DFT results

Crystal; Theory; Theoretical least direct gap [eV]
calcio-olivine (calcium orthosilicate); HSE06 hybrid DFT; 6.06